Within r²SCAN, Al11S16 (#115) is found to have an avg. Bader vol. (Al) of 5.0 Å3 and an avg. Bader vol. (S) of 27.5 Å3.
Ru2VGa (#123) was studied in r²SCAN, where its avg. Bader vol. (Ru) equals 16.7 Å3, its avg. Bader vol. (V) equals 8.9 Å3 and its avg. Bader vol. (Ga) equals 11.2 Å3.
MgPdZn (#63) was studied in r²SCAN, where its avg. Bader vol. (Mg) equals 5.6 Å3, its avg. Bader vol. (Pd) equals 24.6 Å3 and its avg. Bader vol. (Zn) equals 15.5 Å3.
Rb2TiSi6O15 (#9) was studied in r²SCAN, where its avg. Bader vol. (Rb) equals 27.6 Å3, its avg. Bader vol. (Ti) equals 6.7 Å3, its avg. Bader vol. (Si) equals 2.7 Å3 and its avg. Bader vol. (O) equals 17.3 Å3.
Within r²SCAN, Gd4PtCd (#216) is found to have an avg. Bader vol. (Gd) of 24.5 Å3, an avg. Bader vol. (Pt) of 34.0 Å3 and an avg. Bader vol. (Cd) of 33.0 Å3.
Within r²SCAN, CuMg3O4 (#221) is found to have an avg. Bader vol. (Cu) of 8.7 Å3, an avg. Bader vol. (Mg) of 4.4 Å3 and an avg. Bader vol. (O) of 13.0 Å3.
Within r2SCAN+U, CuMnV4O12 (#5) is found to have an avg. Bader vol. (Cu) of 9.2 Å3, an avg. Bader vol. (Mn) of 9.3 Å3, an avg. Bader vol. (V) of 7.5 Å3 and an avg. Bader vol. (O) of 15.9 Å3.
Na2Ga2O2SeS (Pm) was studied in r²SCAN, where its avg. Bader vol. (Na) equals 9.6 Å3, its avg. Bader vol. (Ga) equals 11.2 Å3, its avg. Bader vol. (O) equals 17.9 Å3, its avg. Bader vol. (Se) equals 39.1 Å3 and its avg. Bader vol. (S) equals 35.8 Å3.
Within r²SCAN, Sr3Ti2O5F4 (#139) is found to have an avg. Bader vol. (Sr) of 15.9 Å3, an avg. Bader vol. (Ti) of 6.7 Å3, an avg. Bader vol. (O) of 13.1 Å3 and an avg. Bader vol. (F) of 12.2 Å3.
Within r2SCAN+rVV10, C7H8N2O (#4) is found to have an avg. Bader vol. (C) of 10.0 Å3, an avg. Bader vol. (H) of 5.4 Å3, an avg. Bader vol. (O) of 15.8 Å3 and an avg. Bader vol. (N) of 15.6 Å3.
SrSnTe2 (#123) was studied in r2SCAN+rVV10, where its avg. Bader vol. (Sr) equals 19.8 Å3, its avg. Bader vol. (Sn) equals 27.7 Å3 and its avg. Bader vol. (Te) equals 45.4 Å3.
C11H8Br2 (#2) was studied in r2SCAN+rVV10, where its avg. Bader vol. (C) equals 10.2 Å3, its avg. Bader vol. (H) equals 6.7 Å3 and its avg. Bader vol. (Br) equals 34.6 Å3.